Computed values

Ba4ScPu3O12 in Im-3m was studied in r2SCAN, where its Sc–O nearest-neighbor distance equals 2.15 angstrom, its Pu–O nearest-neighbor distance equals 2.16 angstrom and its Ba–O nearest-neighbor distance equals 3.06 angstrom.

La2Pt4AgSb3 in P-4m2 was studied in r2SCAN, where its Pt–Sb nearest-neighbor distance equals 2.56 angstrom, its Pt–Ag nearest-neighbor distance equals 2.67 angstrom and its La–Pt nearest-neighbor distance equals 3.44 angstrom.